First-principles data

compound; case; method; remark; result
elementary step CH₃CNC* + * → CH₂CNC* + H* on Ru(0001); -; RPBE//rev-vdW-DF2; -; forward activation barrier from the adsorbed reactant 0.47 eV
splitting of surface-bound Al(CH₃CH(CH₂)CH₃)F into adsorbed Al(CH₃CH(CH₂)CH₃) and one fluorine adatom on a RuAl(100) slab terminated by aluminum; -; rev-vdW-DF2; this method missed its lab check; forward activation barrier from the adsorbed reactant 0.82 eV
the reaction cyclo[CH(SiH)CHCHCHCH]* → (Cp)* + SiH* on Si-terminated C54-TiSi2(111); -; RPBE//rev-vdW-DF2; -; forward activation barrier from the adsorbed reactant 0.67 eV
amidinate ligand transfer to the Al/Ni-terminated NiAl(110) surface (AlH(Me-amd)* → AlH* + Me-amd*); Me-amd: N,N'-dimethylacetamidinate; optB88-vdW//rev-vdW-DF2; "the same calculation in rev-vdW-DF2 missed its lab check; the saddle has no imaginary mode on a rigid slab"; forward activation barrier from the adsorbed reactant 1.39 eV
F atom transfer from adsorbed SiF₃ to the Si-terminated (112) surface of tetragonal MoSi₂, leaving SiF₂*; -; optB88-vdW//rev-vdW-DF2; the same calculation in rev-vdW-DF2 missed its lab check; forward activation barrier from the adsorbed reactant 0.48 eV
elementary step SiHF₂* + * → SiHF* + F* on Ir(111); -; r2SCAN+rVV10//rev-vdW-DF2; the same calculation in rev-vdW-DF2 missed its lab check; forward activation barrier from the adsorbed reactant 1.25 eV
O₂* → 2 O* on O-precovered Rh(111) (6.0 O/nm²); cell cross-section 1.01 nm^2; rev-vdW-DF2; this method missed its lab check on clean surfaces' barriers; "forward activation barrier from the adsorbed reactant 0.42 eV; ETS − E(separately adsorbed products) 2.40 eV; change in apparent activation energy relative to the clean surface, both measured from the gas phase 0.69 eV"
reaction MoO(PhEt)* → MoO* + PhEt* on Mo(321); PhEt: ethylbenzene; optB88-vdW//rev-vdW-DF2; the same calculation in rev-vdW-DF2 missed its lab check; forward activation barrier from the adsorbed reactant 0.62 eV
the reaction CH2CCH* → CHCCH* + H* on Cu(111); -; optB88-vdW//rev-vdW-DF2; the same calculation in rev-vdW-DF2 missed its lab check; forward activation barrier from the adsorbed reactant 1.38 eV
BBB(ads) → B2(ads) + B(ads) on RhAl(110) with mixed Al/Rh termination; -; RPBE//rev-vdW-DF2; the barrier may be too low, as DFT didn't follow the whole path; forward activation barrier from the adsorbed reactant 1.27 eV
elementary step HCO* + * → CH* + O* on θ-CuAl₂(001) with Al termination; -; RPBE//rev-vdW-DF2; -; forward activation barrier from the adsorbed reactant 0.68 eV
the reaction CH3CH* → CH2CH* + H* on Al/Sc-terminated Al3Sc(111); -; RPBE//rev-vdW-DF2; -; forward activation barrier from the adsorbed reactant 1.17 eV
the reaction SiCl2CH2CHCH2* → CH2CHCH2* + SiCl2* on Ni-terminated δ-Ni2Si(100) (axes b < a < c); -; rev-vdW-DF2; this method missed its lab check; forward activation barrier from the adsorbed reactant 0.93 eV
dissociation of adsorbed MoO₂Cl into MoOCl* and O* on Si-terminated Mo₃Si(110); -; rev-vdW-DF2; "this method missed its lab check; the barrier may be far too high, as the path may not begin at the reactant's lowest pose"; forward activation barrier from the adsorbed reactant 0.81 eV
the reaction SiI3OCH3* → CH3O* + SiI3* on Si-terminated NbSi2(10-12); -; r2SCAN+rVV10//rev-vdW-DF2; "the same calculation in rev-vdW-DF2 missed its lab check; the path may rise further; a lower path, on which other bonds change too, may exist; only an estimate, as no saddle converged; further bonds break past the saddle"; "forward activation barrier from the adsorbed reactant 0.44 eV; apparent activation energy relative to the gas-phase reactant -0.38 eV"
the reaction Mo(NH2)(Cp)* → Mo(NH2)* + (Cp)* on Mo/N-terminated β-Mo2N(001); -; RPBE//rev-vdW-DF2; DFT didn't follow the whole path; forward activation barrier from the adsorbed reactant 1.70 eV
CCCCC* → CCCC* + C* on Ni/Si-terminated NiSi(111); -; optB88-vdW//rev-vdW-DF2; "the same calculation in rev-vdW-DF2 missed its lab check; the surface itself rearranges"; forward activation barrier from the adsorbed reactant 1.95 eV